DFT results

* Sn<sub>3</sub>Rh<sub>2</sub>La<sub>2</sub> (C2/m, no. 12): DFT-r2SCAN elastic constant (C11) 132 GPa, elastic constant (C12) 69.2 GPa, elastic constant (C13) 63.0 GPa, elastic constant (C22) 144 GPa, elastic constant (C23) 80.0 GPa, elastic constant (C33) 122 GPa
* IrCoYSi<sub>2</sub> (I-4m2, no. 119): DFT-r2SCAN formation energy -1.0 eV per atom
* AlAg<sub>5</sub>Cl<sub>8</sub> (I-4m2, no. 119): r2SCAN+rVV10 shifted to the HSE06 gap refractive index at 589 nm (across c) 1.82, refractive index at 589 nm (along c) 1.83
* SnZn<sub>4</sub>Ba<sub>2</sub>Si<sub>3</sub> (P4mm, no. 99): DFT-r2SCAN plasma frequency 3.28 eV, rms Fermi velocity 7.48 ×10⁵ m/s, resistivity times mean free path 36.4 ×10⁻¹⁶ Ω m², lowest plasma frequency 2.30 eV, highest plasma frequency 3.68 eV, resistivity times mean free path along best axis 30.4 ×10⁻¹⁶ Ω m²